crystal  symmetry  method  result
BaSrAsBr  R3m, no. 160  r2SCAN+rVV10  number of 4p electrons per bromine atom in filled states 5.8; centre of gravity of the occupied Br 4p states with respect to the top of the valence band -4.30 eV
Cs2PtNpO6  I4/mmm, no. 139  r²SCAN  number of 5p electrons per cesium atom in filled states 5.9; centre of gravity of the occupied Cs 5p states with respect to the top of the valence band -7.31 eV; number of 5d electrons per platinum atom in filled states 7.6; centre of gravity of the occupied Pt 5d states with respect to the top of the valence band -3.78 eV; number of 6d electrons per neptunium atom in filled states 1.7; centre of gravity of the occupied Np 6d states with respect to the top of the valence band -4.02 eV
Tl3Br7Cl  Cm, no. 8  r2SCAN+rVV10  number of 6s electrons per thallium atom in filled states 1.3; centre of gravity of the occupied Tl 6s states with respect to the top of the valence band -6.21 eV; number of 6p electrons per thallium atom in filled states 1.3; number of 4p electrons per bromine atom in filled states 5.2; centre of gravity of the occupied Br 4p states with respect to the top of the valence band -2.42 eV; number of 3p electrons per chlorine atom in filled states 5.3
MnRhZn2  Fm-3m  r²SCAN  number of 3d electrons per manganese atom in filled states 5.7; manganese 3d band centre (filled states only, Fermi level at zero) -3.29 eV; number of 4d electrons per rhodium atom in filled states 8.8; rhodium 4d band centre (filled states only, Fermi level at zero) -2.53 eV; number of 3d electrons per zinc atom in filled states 10; zinc 3d band centre (filled states only, Fermi level at zero) -7.48 eV
ZrTi2Ni3PdAs4  Pm, no. 6  r²SCAN  number of 4d electrons per zirconium atom in filled states 3.2; zirconium 4d band centre (filled states only, Fermi level at zero) -3.04 eV; number of 3d electrons per titanium atom in filled states 2.9; titanium 3d band centre (filled states only, Fermi level at zero) -2.29 eV; number of 3d electrons per nickel atom in filled states 8.9; nickel 3d band centre (filled states only, Fermi level at zero) -2.20 eV
Sc3Ni8Bi  P3m1  r²SCAN  number of 3d electrons per scandium atom in filled states 1.9; scandium 3d band centre (filled states only, Fermi level at zero) -2.42 eV; number of 3d electrons per nickel atom in filled states 8.9; nickel 3d band centre (filled states only, Fermi level at zero) -2.01 eV; number of 6s electrons per bismuth atom in filled states 1.7; bismuth 6s band centre (filled states only, Fermi level at zero) -12.03 eV
Th2MgRuTl  P21/m, no. 11  r²SCAN  number of 6d electrons per thorium atom in filled states 2.8; thorium 6d band centre (filled states only, Fermi level at zero) -2.13 eV; number of 5f electrons per thorium atom in filled states 0.5; thorium 5f band centre (filled states only, Fermi level at zero) -1.71 eV; number of 4d electrons per ruthenium atom in filled states 7.3; ruthenium 4d band centre (filled states only, Fermi level at zero) -2.53 eV
L11 PdAg  R-3m, no. 166  r²SCAN  number of 4d electrons per palladium atom in filled states 9.4; palladium 4d band centre (filled states only, Fermi level at zero) -2.12 eV; number of 4d electrons per silver atom in filled states 9.9; silver 4d band centre (filled states only, Fermi level at zero) -4.41 eV
C15H18Cl2O3  P-1  r2SCAN+rVV10  number of 2p electrons per carbon atom in filled states 2.8; centre of gravity of the occupied C 2p states with respect to the top of the valence band -4.64 eV; number of 1s electrons per hydrogen atom in filled states 0.7; centre of gravity of the occupied H 1s states with respect to the top of the valence band -5.20 eV; number of 2p electrons per oxygen atom in filled states 4.6; centre of gravity of the occupied O 2p states with respect to the top of the valence band -3.98 eV
CuAuSe2S2  P21/m, no. 11  r²SCAN  number of 3d electrons per copper atom in filled states 9.7; centre of gravity of the occupied Cu 3d states with respect to the top of the valence band -2.17 eV; number of 5d electrons per gold atom in filled states 9.2; centre of gravity of the occupied Au 5d states with respect to the top of the valence band -4.82 eV; number of 4p electrons per selenium atom in filled states 4.3; centre of gravity of the occupied Se 4p states with respect to the top of the valence band -3.55 eV
Sc3Cu2Ga4  C2/m  r²SCAN  number of 4p electrons per gallium atom in filled states 2.6; gallium 4p band centre (filled states only, Fermi level at zero) -2.99 eV
AuInS2  Ibam, no. 72  r2SCAN+rVV10  number of 5d electrons per gold atom in filled states 9.6; centre of gravity of the occupied Au 5d states with respect to the top of the valence band -3.05 eV; number of 5s electrons per indium atom in filled states 1.0; centre of gravity of the occupied In 5s states with respect to the top of the valence band -6.52 eV; number of 5p electrons per indium atom in filled states 1.5; number of 3p electrons per sulfur atom in filled states 4.6
ZnNiO(AsO4)  Pnma, no. 62  r2SCAN+U  number of 4p electrons per arsenic atom in filled states 1.2; centre of gravity of the occupied As 4p states with respect to the top of the valence band -5.51 eV; number of 2p electrons per oxygen atom in filled states 5.0; centre of gravity of the occupied O 2p states with respect to the top of the valence band -3.19 eV
Ru3B  Cmcm  r²SCAN  number of 4d electrons per ruthenium atom in filled states 7.1; ruthenium 4d band centre (filled states only, Fermi level at zero) -3.40 eV; number of 2p electrons per boron atom in filled states 2.4; boron 2p band centre (filled states only, Fermi level at zero) -5.02 eV
YRu2As2  I4/mmm, no. 139  r²SCAN  number of 4d electrons per yttrium atom in filled states 2.0; yttrium 4d band centre (filled states only, Fermi level at zero) -3.07 eV; number of 4d electrons per ruthenium atom in filled states 7.5; ruthenium 4d band centre (filled states only, Fermi level at zero) -2.92 eV; number of 4s electrons per arsenic atom in filled states 1.5; arsenic 4s band centre (filled states only, Fermi level at zero) -12.76 eV
Ba2CrS3  Pnma, no. 62  r2SCAN+rVV10  number of 5p electrons per barium atom in filled states 6.0; barium 5p band centre (filled states only, Fermi level at zero) -13.28 eV; number of 3d electrons per chromium atom in filled states 4.8; chromium 3d band centre (filled states only, Fermi level at zero) -2.10 eV; number of 3p electrons per sulfur atom in filled states 5.2; sulfur 3p band centre (filled states only, Fermi level at zero) -3.16 eV
Sc4PdIn3  P4/mmm, no. 123  r²SCAN  number of 3d electrons per scandium atom in filled states 1.8; scandium 3d band centre (filled states only, Fermi level at zero) -1.78 eV; number of 4d electrons per palladium atom in filled states 9.3; palladium 4d band centre (filled states only, Fermi level at zero) -3.81 eV; number of 5s electrons per indium atom in filled states 1.2; indium 5s band centre (filled states only, Fermi level at zero) -5.93 eV
CaTaRh2  P4/mmm, no. 123  r²SCAN  number of 5d electrons per tantalum atom in filled states 3.8; tantalum 5d band centre (filled states only, Fermi level at zero) -3.61 eV; number of 4d electrons per rhodium atom in filled states 8.4; rhodium 4d band centre (filled states only, Fermi level at zero) -2.98 eV
ZrMnGa2  P4/mmm, no. 123  r²SCAN  number of 4d electrons per zirconium atom in filled states 3.4; zirconium 4d band centre (filled states only, Fermi level at zero) -2.18 eV; number of 3d electrons per manganese atom in filled states 5.5; manganese 3d band centre (filled states only, Fermi level at zero) -3.05 eV; number of 4s electrons per gallium atom in filled states 1.1; gallium 4s band centre (filled states only, Fermi level at zero) -6.79 eV
Na2UMoO6  P21/c, no. 14  r2SCAN+U  number of 2p electrons per oxygen atom in filled states 4.8; centre of gravity of the occupied O 2p states with respect to the top of the valence band -3.87 eV
Zr2BBi  P63/mmc, no. 194  r²SCAN  number of 4d electrons per zirconium atom in filled states 3.0; zirconium 4d band centre (filled states only, Fermi level at zero) -2.15 eV; number of 2p electrons per boron atom in filled states 2.6; boron 2p band centre (filled states only, Fermi level at zero) -1.92 eV; number of 6s electrons per bismuth atom in filled states 1.7; bismuth 6s band centre (filled states only, Fermi level at zero) -11.41 eV
C8H16N4O5  P21  r2SCAN+rVV10  number of 2p electrons per nitrogen atom in filled states 3.7; centre of gravity of the occupied N 2p states with respect to the top of the valence band -5.75 eV
ScZrAuZn  Pmm2, no. 25  r²SCAN  number of 3d electrons per zinc atom in filled states 9.9; zinc 3d band centre (filled states only, Fermi level at zero) -7.34 eV
La6FeSn2  P-62m, no. 189  r²SCAN  number of 5s electrons per tin atom in filled states 1.3; tin 5s band centre (filled states only, Fermi level at zero) -7.11 eV; number of 5p electrons per tin atom in filled states 3.0; tin 5p band centre (filled states only, Fermi level at zero) -1.77 eV
BaMo(BO3)2  P-1, no. 2  r2SCAN+U  number of 2p electrons per oxygen atom in filled states 5.0; centre of gravity of the occupied O 2p states with respect to the top of the valence band -3.96 eV
RbTlSO4  Cmcm, no. 63  r²SCAN  number of 4p electrons per rubidium atom in filled states 6.0; centre of gravity of the occupied Rb 4p states with respect to the top of the valence band -9.39 eV; number of 6s electrons per thallium atom in filled states 1.9; centre of gravity of the occupied Tl 6s states with respect to the top of the valence band -2.89 eV; number of 6p electrons per thallium atom in filled states 0.5; centre of gravity of the occupied Tl 6p states with respect to the top of the valence band -4.64 eV
PdCr2O6  Pnnm  r2SCAN+U  number of 4d electrons per palladium atom in filled states 7.8; centre of gravity of the occupied Pd 4d states with respect to the top of the valence band -4.18 eV; number of 3d electrons per chromium atom in filled states 3.9; centre of gravity of the occupied Cr 3d states with respect to the top of the valence band -3.26 eV; number of 2p electrons per oxygen atom in filled states 4.8; centre of gravity of the occupied O 2p states with respect to the top of the valence band -3.61 eV
Rh2SnP  P21/c, no. 14  r²SCAN  number of 4d electrons per rhodium atom in filled states 8.3; rhodium 4d band centre (filled states only, Fermi level at zero) -3.43 eV; number of 5s electrons per tin atom in filled states 1.4; tin 5s band centre (filled states only, Fermi level at zero) -8.25 eV; number of 5p electrons per tin atom in filled states 2.5; tin 5p band centre (filled states only, Fermi level at zero) -4.09 eV
CaFeIr  Imma, no. 74  r²SCAN  number of 3d electrons per iron atom in filled states 6.6; iron 3d band centre (filled states only, Fermi level at zero) -3.06 eV; number of 5d electrons per iridium atom in filled states 8.4; iridium 5d band centre (filled states only, Fermi level at zero) -2.62 eV
C12H13NO4S  P-1, no. 2  r2SCAN+rVV10  number of 2p electrons per nitrogen atom in filled states 3.8; centre of gravity of the occupied N 2p states with respect to the top of the valence band -5.70 eV; number of 3p electrons per sulfur atom in filled states 1.6; centre of gravity of the occupied S 3p states with respect to the top of the valence band -7.20 eV
TlCu3Se2  C2/m  r²SCAN  number of 6s electrons per thallium atom in filled states 1.9; centre of gravity of the occupied Tl 6s states with respect to the top of the valence band -5.70 eV; number of 6p electrons per thallium atom in filled states 1.0; number of 3d electrons per copper atom in filled states 9.8; centre of gravity of the occupied Cu 3d states with respect to the top of the valence band -2.70 eV; number of 4p electrons per selenium atom in filled states 4.8
CaTiF6  R-3, no. 148  r²SCAN  number of 3d electrons per titanium atom in filled states 1.7; centre of gravity of the occupied Ti 3d states with respect to the top of the valence band -2.39 eV; number of 2p electrons per fluorine atom in filled states 5.6; centre of gravity of the occupied F 2p states with respect to the top of the valence band -1.18 eV